First-principles data

A Sb-on-Te substitution (6-fold site) in La2Te3MoO12 in Pnma, orthorhombic (1/12 substitution) was studied in HLE17 (remark: doubtful: differences from other cells or methods may come from unequal k-meshes, smearings or other settings), where its maximum local spin moment equals 0.246 μB.

Within BEEF-vdW, a Sn-on-Ga substitution (4-fold site) in Sr2Rh4ZnGa3 in C222, orthorhombic (1/9 substitution) is found to have an electronic density of states near the Fermi level (within about 0.4 eV) of 0.397 states/eV per atom.

Bi substituting for Sn (site 2 of 4) in VSn4S3Se7 in P3m1 (1 in 12) was studied in rVV10, where its electronic density of states near the Fermi level (within about 0.4 eV) equals 0.389 states/eV per atom, its spin polarisation near the Fermi level equals 42.53 % and its maximum local spin moment equals 1.498 μB.

Within MACE-MPA-0 (machine-learned potential), La2PdRh in Pm is found to have a θD from the mean sound velocity of 169.6 K.

Within HISS, CaHgO2 in P63/mmc is found to have a calculated bandgap energy of 4.30 eV.

Within LDA, Ti6RuCu5 in Cmm2 (remark: doubtful: it includes the strain energy of another functional's geometry) is found to have an E_form of -0.14 eV per atom.

Within r²SCAN, a neutral missing Pt atom (next to 2 Fe, 7 Ni and 3 Pt) in Fe2Pt5Ni5 in C2/m, monoclinic (supercell size: 36 atoms) is found to have an average outward displacement of the defect's nearest neighbors of -0.058 Å and a largest displacement magnitude among host-lattice atoms of 0.163 Å.

A neutral O interstitial in Zr4CO in Pnc2, orthorhombic (supercell size: 24 atoms) was studied in MS-PBEl, where its electronic density of states near the Fermi level (within about 0.4 eV) equals 0.627 states/eV per atom.

Within GGA-PBEsol, a Re-on-W substitution in WAl5 in P6322, hexagonal (with 25% rhenium) is found to have an electronic density of states near the Fermi level (within about 0.4 eV) of 0.208 states/eV per atom.

VMoN2 (11-20) in P-6m2, hexagonal (thickness t = 8.4 Å) was studied in r²SCAN, where its work function φ equals 4.39 eV.

Within TM, the (010) surface of Sn2BiSbSe5 in Cm (11.7 Å film) is found to have an ionisation energy of 4.60 eV.

The (110) surface of Mg3ScNi4 in P4/mmm (4.4 Å film) was studied in HSE, where its calculated bandgap energy equals 0.00 eV.